We ran r²SCAN on nickel incorporated on the rhodium sublattice (Ni<sub>Rh</sub>) (site 2 of 2) in In1 Rh3 in I4/mmm (3.7% Ni) and found that its density of states within about 0.4 eV of the Fermi energy is 0.991 states/eV per atom. When nickel incorporated on the copper sublattice (Ni<sub>Cu</sub>) in chalcopyrite copper aluminum selenide (10% Ni) is calculated with DFT-LDA, the calculated energy of the lowest unoccupied state relative to the highest occupied state is 0.000 eV. We ran MACE-MPA-0 (machine-learned potential) on a neutral missing selenium atom (v<sub>Se</sub>) (site 4 of 4) in Cd3 Mg3 S2 Se4 in Cm (36-atom cell, from the pure elements) and found that its defect formation energy is 3.67 eV. When Pt substituting for Pd (site 2 of 4) in Pd9Ni2Te in P4/mmm (1 in 18) is calculated with GGA-PBEsol, the substitution energy E<sub>sub</sub> is -0.21 eV.